At the r2SCAN level, a (116)-oriented V7Ir surface (space group I4/mmm) shows a WF of 4.42 eV.

At the PBEsol level, a (001)-oriented ScTi5N3 surface (space group C2/m) shows a WF of 3.37 eV.

According to r2SCAN, the (211) surface of Ni12Si (space group Im-3) has a WF of 4.49 eV.

According to r2SCAN, a (105)-oriented Zr2AgH3 surface (space group P4/nmm) has a WF of 3.92 eV.

According to r2SCAN, a (011)-oriented CoPtP surface (space group Pnma) (NSP calculation) has a WF of 4.88 eV.

At the r2SCAN level, a (100)-oriented Mn13Ge2 surface (space group P-1) shows a WF of 4.40 eV.

According to r2SCAN, a (130)-oriented ErCo3Si2 surface (space group Imma) (NSP calculation) has a WF of 4.09 eV.

At the r2SCAN level, a (114)-oriented LaPt2Si surface (space group I41/amd) shows a WF of 3.63 eV.